First-principles data

cubic perovskite BaTiO3 by PBEsol0 → theoretical smallest direct gap 3.889 eV [measured: band gap = 3.41 eV (thermal gap from high-temperature equilibrium conductivity (above 600 C), conductivity minimum vs PO2)]
C2 Si1 W1 (No. 8), ε_biax = -2.4% in the (001) plane by PET-OMat-S (machine-learned potential) → volume 11 Å³/atom
Zn2AsBr (R3m) by PET-OMat-S (machine-learned potential) (remark: doubtful: it relaxed to a cell whose proportions differ from the given one's by over 8%) → bulk modulus 28 GPa
Cd2 S3 Te1 Zn2 (No. 47) by SevenNet-l3i5 (machine-learned potential) → volume 21 Å³/atom